r2SCAN+rVV10 gives a Cl atom (bonded to 2 Zr of the surface) of reacted PCl3 (split into Cl2P (on O and Zr) and Cl (on Zr)) on bare m-ZrO2(-111) surface (adsorption density 0.75 nm⁻²) (remark: other products may be lower) a shortest Cl–Zr_surf bond distance of 2.65 Å, a maximum Cl–Zr bond distance to the substrate of 2.94 Å and a perpendicular height above the outermost heavy atom of the adsorbate-free substrate of 0.9 Å.